Computed values

Q: What does r2SCAN give for the H_i defect in amorphous In-Ga-Sn-Zn oxide (In:Ga:Sn:Zn = 2:1:1:2) (-1 charge state, H–In bond lengths 1.88 Å and 1.88 Å, shortest H···O distance 2.61 Å) (remark: a learned potential made the glass; this method's wavenumbers just missed their lab check)?
A: The highest harmonic wavenumber of H is 1549 cm⁻¹.

Task: estimate the r2SCAN result for an O vacancy holding one H in amorphous In-Si-Zn oxide (In:Si:Zn = 3:1:2) (charge -1, with H bonded to In at 1.75 Å, In at 2.37 Å, and 2.57 Å from the nearest O) (remark: a learned potential made the glass; this method's wavenumbers just missed their lab check).
Answer: highest harmonic wavenumber of H 1629 cm⁻¹ and net charge on H by Bader partitioning -0.41 e

Q: What does r2SCAN give for one H substituting for O in amorphous In-Al-Zn oxide (In:Al:Zn = 3:1:2) (-1 charge state, H–Zn bond lengths 1.71 Å and 1.79 Å, shortest H···O distance 2.93 Å) (remark: a learned potential made the glass; this method's wavenumbers just missed their lab check)?
A: The highest harmonic wavenumber of H is 1278 cm⁻¹ and the net charge on H by Bader partitioning is -0.48 e.

Q: What does r2SCAN give for interstitial H in amorphous Sn-Zn oxide (Sn:Zn = 1:2) (charge -1, with H bonded to Zn at 1.67 Å, Zn at 1.69 Å, and 2.60 Å from the nearest O) (remark: a learned potential made the glass; this method's wavenumbers just missed their lab check)?
A: The highest harmonic wavenumber of H is 1597 cm⁻¹ and the net charge on H by Bader partitioning is -0.45 e.

Task: estimate the r2SCAN result for interstitial H in amorphous In-Sb oxide (In:Sb = 5:1) (charge -1, with H bonded to Sb at 1.78 Å, In at 2.11 Å, and 2.42 Å from the nearest O) (remark: a learned potential made the glass; this method's wavenumbers just missed their lab check).
Answer: highest harmonic wavenumber of H 1629 cm⁻¹ and net charge on H by Bader partitioning -0.42 e